Computed values

| Crystal | System | Functional | Remark | Surface energy [J/m2] |
|---|---|---|---|---|
| cubic BiNa3 | (110) facet, 16.1 Å thick film | LDA | doubtful: it includes the strain energy of another functional's geometry | 0.4 |